* θ-Al2O3 (C2/m), Si on Al's site next to Si on Al's site, charge -1, spin 1/2, on the Al site with 4 O at a mean 1.77 Å and the Al site with 6 O at a mean 1.93 Å, about Cs symmetry, nucleus: O with 1 Si at 1.70 Å and 2 Al at 1.82 to 1.88 Å, 1.7 Å from the atom with the most spin, mean of 2 alike: HSE06 hybrid DFT (remark: this charge is never the stable one) p contribution to the site's PAW-sphere spin magnetisation 0.050 electrons